DFT results

When La2Pt4Sn3Sb (P-4m2, #115) is calculated with DFT (r2SCAN), the mean atomic volume is 22.9 A^3/atom. When Y3N2 (R-3m, #166) is calculated with r2SCAN+rVV10, the second-order elastic constant C11 is 235 GPa, the second-order elastic constant C12 is 60.7 GPa, the second-order elastic constant C13 is 36.5 GPa, the second-order elastic constant C33 is 189 GPa, the second-order elastic constant C44 is 21.0 GPa and the second-order elastic constant C14 is -6.8 GPa.